formula  space group  functional  volume [Å³ per atom]
Ba2Mg2Zn15 intermetallic  R-3m, no. 166  DFT (r2SCAN)  18.1
niobium vanadium silicide (NbV2Si)  Cmcm, no. 63  DFT (r2SCAN)  14.6
Co2O3F  Cmce  r²SCAN+U  9.8
vanadium cobalt boride (VCoB2)  Pnma, no. 62  DFT (r2SCAN)  8.5
Fe3Co intermetallic  Cmmm, no. 65  DFT (r2SCAN)  11.5
La2YSc  Pmmm  DFT (r2SCAN)  32.9
Pt2PdAl intermetallic  Fmmm, no. 69  DFT (r2SCAN)  14.7
ZrIr2In7 intermetallic  I4/mmm, no. 139  DFT (r2SCAN)  21.7
Y11Ni4Ge6  C2/m  DFT (r2SCAN)  22.6
Tl5UTe5  P-1  r²SCAN+rVV10  37.0
Zr2MnNi9  P4/mmm  DFT (r2SCAN)  12.3
Ti(SO4)2 (titanic sulfate)  C2/m, no. 12  r²SCAN+rVV10  12.6